First-principles data

Q: What does r2SCAN+rVV10 give for the reaction Al(CH3)3(g) → Al(CH3)2* + CH3* (dissociative adsorption; Al(CH3)2 goes to the N atom and CH3 to the Ga atom) at two top atoms that face each other across a trough (bare Ga and bare N) on clean (101̄0) face of GaN (1.32 nm² slab cell)?
A: The Al-N distance at the transition state (a bond that the reaction forms) is 1.97 Å, the C-Ga distance at the transition state (a bond that the reaction forms) is 2.30 Å, the Al-C distance at the transition state (a bond that the reaction breaks) is 2.10 Å and the lower bound on the transition state's imaginary frequency is 266 cm-1.

Task: estimate the r2SCAN+rVV10 result for the reaction O-AlH2(NMe3)* + NH3 → O-AlH(NH2)(NMe3)* + H2 (co-reactant's ligand exchange; following O-H* + AlH3(NMe3) → O-AlH2(NMe3)* + H2; the grafted Al is bonded to one O of the surface) on (101)-oriented alpha-cristobalite SiO₂ with a silanol number of 4.9 OH/nm2 (all single silanols) (periodic cell with a 1.63 nm² cross section).
Answer: Al-N distance at the transition state (a bond that the reaction forms) 1.96 Å, H-O distance at the transition state (a bond that the reaction forms) 1.62 Å, H-H distance at the transition state (a bond that the reaction forms) 0.91 Å, N-H distance at the transition state (a bond that the reaction breaks) 1.06 Å, O-H distance at the transition state (a bond that the reaction breaks) 1.35 Å and Al-H distance at the transition state (a bond that the reaction breaks) 1.90 Å